With HISS, we obtain for the vacancy-vacancy pair (Vac_O–Vac_O) in hafnium zirconium oxide (HfZrO4) [Pc, No. 7] (O sites coordinated by 2 Hf + 1 Zr (mean bond 2.11 Å) and by 2 Hf + 2 Zr (mean bond 2.19 Å), magnetic moment 0 μB for q = -2 and 1 μB for q = -3) (remark: one charge is never the lowest (negative U); the carrier changes its orbital on the way; such barriers missed their lab check, and real ones can be far lower) an electron capture barrier Eb (classical, CCD, initial charge state q = -2) of 0.05 eV and an Eb (Marcus), electron capture, q = -2 of 0.05 eV.

Calculations on Ni on Y's site in cubic Y2O3 [Ia-3] (on the Y site with 6 O neighbours at a mean 2.28 Å, net spin 2 μB at charge -1 and 1 μB at charge -2, in a metastable form at charge -2) with HISS (remark: a lower electronic state was found; a real capture probably passes through an excited state; one vibration describes it poorly; such barriers missed their lab check, and real ones can be far lower) yield an electron capture barrier Eb (classical, CCD, initial charge state q = -1) of 0.17 eV and an Eb (Marcus), electron capture, q = -1 of 0.11 eV.

With HISS, we obtain for the Zn-Cd pair (Zn_Ga–Cd_Ga) in wurtzite GaN (overall spin moment 2 μB when the defect charge is 0, 1 μB when it is -1) (remark: from an extrapolated curve; such barriers missed their lab check, and real ones can be far lower) a classical thermal barrier for hole capture from the 1D configuration-coordinate model, starting charge state -1 of 0.01 eV.

With DD-r2SCAN, we obtain for Si on Al's site in alpha-Al2O3 [R-3c] (net spin 0 μB at charge +1 and 1 μB at charge 0) (remark: one charge is never the lowest (negative U); from an extrapolated curve; such barriers missed their lab check, and real ones can be far lower) an electron capture barrier Eb (classical, CCD, initial charge state q = +1) of 0.26 eV and an Eb (Marcus), electron capture, q = +1 of 0.21 eV.

Calculations on the Ta-Ba pair (Ta_Hf–Ba_Hf) in monoclinic HfO2 [P2_1/c, No. 14] (overall spin moment 0 μB when the defect charge is -1, 1 μB when it is -2) with HISS (remark: such barriers missed their lab check, and real ones can be far lower) yield an electron capture barrier Eb (classical, CCD, initial charge state q = -1) of 0.00 eV and an Eb (Marcus), electron capture, q = -1 of 0.00 eV.

Calculations on N replacing O in magnesium oxide (MgO) [Fm-3m, No. 225] (overall spin moment 1 μB when the defect charge is 0, 0 μB when it is -1) with HSE06 (remark: the carrier changes its orbital on the way; from an extrapolated curve; such barriers missed their lab check, and real ones can be far lower) yield a classical thermal barrier for hole capture from the 1D configuration-coordinate model, starting charge state -1 of 0.28 eV.

With r2SCAN, we obtain for the K-C pair (K_i–C_O) in quartz (SiO2) [P3_221, No. 154] (total magnetization (μB): 2 for q = +1, 1 for q = 0, metastable minimum for q = 0) (remark: the carrier changes its orbital on the way; from an extrapolated curve; such barriers missed their lab check, and real ones can be far lower) an electron capture barrier Eb (classical, CCD, initial charge state q = +1) of 0.95 eV.

Calculations on the In-Ga pair (In_Ge–Ga_Ge) in diamond-cubic Ge [Fd-3m, No. 227] (overall spin moment 0 μB when the defect charge is 0, 1 μB when it is -1) with HSE06 (remark: the pair isn't bound at some charges; from an extrapolated curve; such barriers missed their lab check, and real ones can be far lower) yield an electron capture barrier Eb (classical, CCD, initial charge state q = 0) of 0.25 eV, an Eb (Marcus), electron capture, q = 0 of 0.48 eV, a classical thermal barrier for hole capture from the 1D configuration-coordinate model, starting charge state -1 of 0.01 eV and a Marcus barrier for hole capture in charge state -1 of 0.00 eV.